Q: What does r²SCAN give for the (114) face of tetragonal Ag3Mn (space group No. 139)?
A: The WF is 4.37 eV.

Q: What does r2SCAN+U give for orthorhombic sodium cuprate(III) (space group No. 63) (temperature: 300)?
A: The r2SCAN+U Boltzmann-transport lattice thermal conductivity κl along the highest-κ direction at room temperature is 16.33 W/m-K, the directionally averaged isotopically pure lattice thermal conductivity κ_lat at room temperature from the Boltzmann transport equation with r²SCAN+U is 8.25 W/m-K, the Γ_4ph/Γ_total of heat-carrying phonons at room temperature (r2SCAN+U, BTE) is 15.3 %, the mean free path at which the normalized cumulative κph reaches 0.5 at room temperature in r²SCAN+U BTE calculations is 9.2 nm, the κL along a at room temperature (BTE, r2SCAN+U) is 3.65 W/m-K and the lattice contribution to the thermal conductivity along b at room temperature (Peierls–Boltzmann equation, r2SCAN with a Hubbard U correction) is 4.57 W/m-K.

Q: What does r2SCAN+U with independent particles and r2SCAN+U's gap, at long wavelengths give for Na4CuO3 (space group Immm)?
A: The IPA birefringence Δn(0) in the static limit is 0.531 and the independent-particle refractive index in the long-wavelength limit is 2.01.

Task: estimate the HSE result for tetragonal CuSrO2 (remark: without spin-orbit coupling).
Answer: HSE06 hole DOS mass 4.33 m0, hole Fermi surface complexity factor (HSE06) 16.9, smallest eigenvalue of the HSE06 hole effective mass tensor 0.44 m0, minimum same-k energy spacing between the topmost valence band and the next near the valence band maximum in HSE06 0.82 eV, assured Nv*K* for holes (HSE06) 16.9 and assured m*_DOS,h (HSE06) 4.33 m0

Task: estimate the r²SCAN result for triclinic Ac2Ge2O7 (space group No. 2).
Answer: formation energy from the elements -2.82 eV atom⁻¹

Task: estimate the r2SCAN+U result for rhombohedral Mn3Ag4O8 (space group No. 166).
Answer: mean free path at which the normalized cumulative κph reaches 0.5 at room temperature in r²SCAN+U BTE calculations 34.5 nm and Γ_4ph/Γ_total of heat-carrying phonons at room temperature (r2SCAN+U, BTE) 15.4 %

Task: estimate the phonons alone in PBEsol, with the spins held in order, at 300 K result for Mn3Si (space group I4/mmm).
Answer: resistivity due to electron-phonon scattering at room temperature 29.04 micro-ohm cm and mean free path of conduction electrons at room temperature limited by lattice vibrations alone 5.8 nm
In the lab, Mn3Si (Fm-3m) shows a resistivity of 160 μΩ cm (293 K).

Task: estimate the HSE result for orthorhombic BaB2Se6 (space group No. 64).
Answer: calculated band gap Eg 2.62 eV

Task: estimate the r²SCAN result for CdSnP14 (space group Pnma).
Answer: net magnetic moment μ 0.00 Bohr magnetons per atom

Q: What does r²SCAN give for BeZrN2 (space group P3m1)?
A: The optical dielectric constant calculated with r2SCAN is 7.37.

Task: estimate the r2SCAN+rVV10 result for CH3NH3Na2InSi(BF4)2F6 (space group R3m).
Answer: bulk modulus K 27 GPa

Q: What does r²SCAN give for Lu2CrTh3O12 (space group P-42m)?
A: The modulus of rigidity is 57 GPa and the Young's modulus is 155 GPa.

Task: estimate the strained cells' stresses (r2SCAN+rVV10) result for cinnabar mercuric telluride (temperature: 300, bands: hse06, carriers: holes, doping: 19).
Answer: longitudinal elastic stiffness given to AMSET 45 GPa

Q: What does r2SCAN+rVV10 give for orthorhombic PtSiS (space group No. 61)?
A: The κL along a at room temperature (BTE, r2SCAN) is 32.30 W/m-K, the BTE-calculated b-direction phonon thermal conductivity κph at room temperature in r2SCAN is 30.70 W/m-K, the c-axis κ_lat at room temperature from first-principles Boltzmann transport (r²SCAN) is 21.41 W/m-K, the phonon mean free path at which the normalized cumulative κL reaches 0.5 (BTE with r2SCAN, T = 300 K) is 194.7 nm, the isotopically pure average lattice thermal conductivity at room temperature (r2SCAN, BTE) is 28.79 W/m-K and the proportion of heat-carrying phonon scattering due to four-phonon interactions in an r2SCAN BTE calculation at room temperature is 3.5 %.

Task: estimate the r²SCAN result for trigonal Ti3N2S2 (space group No. 164).
Answer: calculated density 4.17 g/cc, signed distance to the hull of all other phases (positive above) 174 meV atom⁻¹, cohesive energy of the solid 5.79 eV atom⁻¹ and density of states at the Fermi energy 0.43 per eV per atom

Task: estimate the r²SCAN result for monoclinic Cs4RbSiBiAs2 (space group No. 11) (temperature: 300).
Answer: c-axis κ_lat at room temperature from first-principles Boltzmann transport (r²SCAN) 0.21 W/m-K

Q: What does r2SCAN+U give for tetragonal WZrO4 (space group No. 141)?
A: The calculated density is 8.87 g/cc and the signed distance to the hull of all other phases (positive above) is 42 meV atom⁻¹.

Q: What does r²SCAN give for trigonal Al4MgCaC4 (space group No. 164)?
A: The modulus of rigidity is 107 GPa and the Young's modulus is 256 GPa.

Task: estimate the r²SCAN result for triclinic Re2Mo10ThPbSe6S10 (space group No. 2).
Answer: calculated density 7.27 g/cc, signed distance to the hull of all other phases (positive above) 16 meV atom⁻¹ and cohesive energy of the solid 5.03 eV atom⁻¹

Q: What does r2SCAN+rVV10 give for Sn3TeSe2 (space group P3m1)?
A: The formation energy from the elements is -0.38 eV atom⁻¹.

Task: estimate the GGA-PBEsol result for the (11-24) face of hexagonal SnInCa (space group No. 194).
Answer: specific surface energy 0.67 J/m^2

Q: What does r²SCAN give for orthorhombic TaTi2O2N3 (space group No. 63)?
A: The V/N is 11.8 Å³/atom.

Task: estimate the r2SCAN+U result for MgVO2 (space group P4/mmm) (temperature: 300).
Answer: Γ_4ph/Γ_total of heat-carrying phonons at room temperature (r2SCAN+U, BTE) 8.0 % and mean free path at which the normalized cumulative κph reaches 0.5 at room temperature in r²SCAN+U BTE calculations 46.2 nm

Task: estimate the r2SCAN+rVV10 result for orthorhombic LaTl2Br5 (space group No. 62).
Answer: net magnetic moment μ 0.00 Bohr magnetons per atom